{"formula": "W2Mo3S9Se", "case": "N substituting for S (site 8 of 9) in a sheet, 5.56% N", "xc": "HSE06", "remark": "doubtful", "total magnetization of the cell [μB]": 0.000, "largest atomic spin magnetic moment [μB]": 0.000}
{"formula": "stannite Cu2CdSnTe4", "xc": "revPBE0", "remark": "doubtful", "calculated largest gap near EF [eV]": 1.299}